Computed values

Calculations on TiW (Pm-3m) with PBE (remark: doubtful: it includes the strain energy of another functional's geometry) yield an energy relative to the R3 structure of 40.73 meV/atom.
Calculations on AlScO3 (R32, #155) with MACE-MPA-0 (machine-learned potential) yield an energy relative to the R3 structure of 2.97 meV/atom.